DFT results

Q: What does r2SCAN+rVV10 give for a C atom (in C12H16HfN; bonded to 3 C and Hf; one of 2 alike) of the adsorbed product of the step O-Hf(MeCp)2(OMe)* + NH3 → O-Hf(MeCp)2(NH2)* + MeOH (earlier: Hf(MeCp)2Me(OMe) binds at O-H and loses Me as CH4) on α-cristobalite SiO2(101) with 4.9 single silanols per nm² (coverage 0.61 per nm²) (remark: the product may have lower forms)?
A: The shortest bond length C-C is 1.41 Å, the longest bond length C-C is 1.49 Å, the bond length C-Hf is 2.59 Å and the height above the adsorbate-free surface's top heavy atom is 3.1 Å.